Calculated properties

PET-OMat-S (machine-learned potential) run on Co2Sn3Pb in Pn-3m finished: lowest zone-centre optic mode frequency (negative when imaginary) = 51.97 1/cm
GGA-PBEsol run on MgCu2-type lanthanum dialuminide finished: lowest zone-centre optic mode frequency (negative when imaginary) = 105.8 1/cm
PET-OMat-S (machine-learned potential) run on Ti₄CoHg₃ in P4/mmm (remark: doubtful: it relaxed to a cell whose proportions differ from the given one's by over 8%) finished: lowest zone-centre optic mode frequency (negative when imaginary) = 33.45 1/cm
GGA-PBEsol run on SrNi₂In₂ in C2/m finished: lowest zone-centre optic mode frequency (negative when imaginary) = 97.41 1/cm
MACE-MPA-0 (machine-learned potential) run on Ca₂IrGaO₆ in C2/m finished: lowest zone-centre optic mode frequency (negative when imaginary) = 92.23 1/cm
MACE-MPA-0 (machine-learned potential) run on Pt₆Mn₅Fe in C2/m finished: lowest zone-centre optic mode frequency (negative when imaginary) = 58.91 1/cm
PET-OMat-S (machine-learned potential) run on Ru2Cu3 in R-3m finished: lowest zone-centre optic mode frequency (negative when imaginary) = 67.35 1/cm
r²SCAN run on H-type lanthanum disilicate, +1.6% uniaxial deformation along [010] finished: lowest zone-centre optic mode frequency (negative when imaginary) = 46.97 1/cm, ε∞ (isotropic average) = 3.436, polarization-averaged long-wavelength refractive index = 1.854; vs expt.: unstrained La2Si2O7 (phase not stated): refractive index 1.752 (at 589 nm, least principal value)
PET-OMat-S (machine-learned potential) run on ordered CoGe₁.₅Si₀.₅ in Aem2 finished: lowest zone-centre optic mode frequency (negative when imaginary) = 118.0 1/cm
PET-OMat-S (machine-learned potential) run on HfTa₂Zn₃ in P4/mmm finished: lowest zone-centre optic mode frequency (negative when imaginary) = 81.03 1/cm
LDA run on Au₂NiSn in P4/mmm finished: lowest zone-centre optic mode frequency (negative when imaginary) = 35.05 1/cm
PET-OMat-S (machine-learned potential) run on SnGe₅S₆ in P2/m finished: lowest zone-centre optic mode frequency (negative when imaginary) = -132.4 1/cm
GGA-PBEsol run on NaLi₂LaBi₂ in P3̄m1 finished: lowest zone-centre optic mode frequency (negative when imaginary) = 66.57 1/cm
PET-MAD-S 1.6 (machine-learned potential) run on In₆BAs₇ in R3m finished: lowest zone-centre optic mode frequency (negative when imaginary) = 25.81 1/cm
PET-OMat-S (machine-learned potential) run on W₃Ta₂TiAl₂ in Pm finished: lowest zone-centre optic mode frequency (negative when imaginary) = 79.40 1/cm
GGA-PBEsol run on Al4GaP5 in I-4 finished: lowest zone-centre optic mode frequency (negative when imaginary) = 131.5 1/cm